Calculated properties

At the HISS level, the (10-10) surface of BaMgAu2Zn2 (P-3m1) (3.9 Å film) (remark: doubtful: it includes the strain energy of another functional's geometry) shows a surface energy σ of 0.95 J m⁻².
According to HSE06 hybrid DFT, the RhAg2Zn5 (100) surface (I4/mmm, tetragonal) (7.8 Å thick film) (remark: doubtful: it includes the strain energy of another functional's geometry) has a surface energy σ of 1.10 J m⁻².
According to DFT-LDA, the TlHfS2Cl (001) surface (P2_1/m, monoclinic) (8.4 Å thick film) (remark: doubtful: it includes the strain energy of another functional's geometry) has a surface energy σ of 0.17 J m⁻².
At the HSE06 hybrid DFT level, the Co3PtNi3 (0001) surface (P6_3/m, hexagonal) (8.2 Å thick film) (remark: doubtful: it includes the strain energy of another functional's geometry) shows a surface energy σ of 1.33 J m⁻².
According to r2SCAN meta-GGA, the Ca3Ag2Zn (101) surface (P4/mmm, tetragonal) (3.4 Å thick film) has a surface energy σ of 0.84 J m⁻².
According to r2SCAN+D3(BJ)-ATM, the (010) surface of YSeO3F (P21/m) (14.0 Å film) has a surface energy σ of 0.55 J m⁻².
According to MS-B86bl, the Mg2AuSn (110) surface (P4/mmm, tetragonal) (9.2 Å thick film) (remark: doubtful: it includes the strain energy of another functional's geometry) has a surface energy σ of 0.72 J m⁻².
According to GGA-PBEsol, the PuRh3 (111) surface (Pm-3m, cubic) (9.1 Å thick film) has a surface energy σ of 2.11 J m⁻².
At the r2SCAN+rVV10 level, the Rb2ZrBr6 (111) surface (Fm-3m, cubic) (12.3 Å thick film) shows a surface energy σ of 0.14 J m⁻².
According to r2SCAN meta-GGA, the (100) surface of Mn2Pt5Zn (Pbam) (8.1 Å film) has a surface energy σ of 2.12 J m⁻².
At the GGA-PBEsol level, the MgSc3Ir2 (110) surface (P4/mmm, tetragonal) (6.6 Å thick film) shows a surface energy σ of 1.47 J m⁻².
According to GGA-PBEsol, the Ba3In2Bi4 (010) surface (C2/m, monoclinic) (9.8 Å thick film) has a surface energy σ of 0.55 J m⁻².
At the r2SCAN meta-GGA level, the Ag4Al5 (010) surface (P-1, triclinic) (8.5 Å thick film) shows a surface energy σ of 0.92 J m⁻².
According to GGA-PBEsol, the Sr6GeN2 (010) surface (C2/m, monoclinic) (5.3 Å thick film) has a surface energy σ of 0.37 J m⁻².
At the HSE06 hybrid DFT level, the (101) surface of LaNi4Zn2 (I4/mmm) (11.7 Å film) (remark: doubtful: it includes the strain energy of another functional's geometry) shows a surface energy σ of 1.41 J m⁻².
According to r2SCAN meta-GGA, the (001) surface of Ir4InSe8 (F-43m) (10.6 Å film) has a surface energy σ of 0.46 J m⁻².
According to MACE-MPA-0 (machine-learned potential), the (110) surface of Cr2CoGe (F-43m) (6.0 Å film) has a surface energy σ of 1.81 J m⁻².
According to HSE06 hybrid DFT, the TiAu3Zn2 (110) surface (P4/mmm, tetragonal) (10.8 Å thick film) (remark: doubtful: it includes the strain energy of another functional's geometry) has a surface energy σ of 1.10 J m⁻².
According to HSE06 hybrid DFT, the VNiGa (11-20) surface (P-6m2, hexagonal) (4.1 Å thick film) (remark: doubtful: it includes the strain energy of another functional's geometry) has a surface energy σ of 1.95 J m⁻².
At the DFT-LDA level, the MgLaAgSi2 (100) surface (I-4m2, tetragonal) (6.4 Å thick film) (remark: doubtful: it includes the strain energy of another functional's geometry) shows a surface energy σ of 1.37 J m⁻².
According to r2SCAN meta-GGA, the Ta3Nb2VC6 (010) surface (C2/m, monoclinic) (14.0 Å thick film) has a surface energy σ of 3.37 J m⁻².
At the HSE12s level, the Y4HfN5 (110) surface (I4/m, tetragonal) (21.3 Å thick film) (remark: doubtful: it includes the strain energy of another functional's geometry) shows a surface energy σ of 1.85 J m⁻².
According to r2SCAN meta-GGA, the AuIn2Sn2Sb (11-20) surface (R-3m, rhombohedral) (5.4 Å thick film) has a surface energy σ of 0.30 J m⁻².
According to EAM (force field), the MgZr3Co2 (101) surface (P4/mmm, tetragonal) (11.8 Å thick film) has a surface energy σ of 1.79 J m⁻².
At the r2SCAN+SOC level, the Pt2CuZn (100) surface (I4/mmm, tetragonal) (9.9 Å thick film) (remark: doubtful: it includes the strain energy of another functional's geometry) shows a surface energy σ of 1.89 J m⁻².
According to MS1, the Pd (0001) surface (R-3m, rhombohedral) (20.4 Å thick film) has a surface energy σ of 1.39 J m⁻². As measured, Pd (fcc, Fm-3m) has a mean surface energy of 2.1 J/m².
At the GGA-PBEsol level, the Cd2SnO4 (010) surface (C2/m, monoclinic) (8.2 Å thick film) shows a surface energy σ of 0.99 J m⁻².
According to SevenNet-l3i5 (machine-learned potential), the MgNi6Ga8 (10-11) surface (R-3, rhombohedral) (11.2 Å thick film) has a surface energy σ of 1.20 J m⁻².
According to r2SCAN meta-GGA, the Sc5Ir4Pd (110) surface (P4/mmm, tetragonal) (6.7 Å thick film) has a surface energy σ of 1.90 J m⁻².
At the GGA-PBEsol level, the Mo2GaC MAX phase (10-10) surface (P6_3/mmc, hexagonal) (13.1 Å thick film) shows a surface energy σ of 2.87 J m⁻².
At the HSEsol+SOC level, the (110) surface of HfPtCuIn (F-43m) (9.1 Å film) (remark: doubtful: it includes the strain energy of another functional's geometry) shows a surface energy σ of 1.82 J m⁻².
According to r2SCAN meta-GGA, the ordered NbW0.5Mo1.5 (010) surface (Cmmm, orthorhombic) (13.5 Å thick film) has a surface energy σ of 2.96 J m⁻².